r2SCAN+rVV10 gives TlAlTe2 (C2/m) a formation energy of -0.48 eV per atom. r2SCAN+U gives perovskite CaMoO₃ a formation energy of -2.63 eV per atom. In experiments on it, the formation enthalpy is -1238 kJ/mol. r2SCAN+D4 gives Bi₂TeS₂ (R3m, No. 160) a formation energy of -0.38 eV per atom. r2SCAN+rVV10 gives Rb2ZrBr6 (I4/m) a formation energy of -1.86 eV per atom.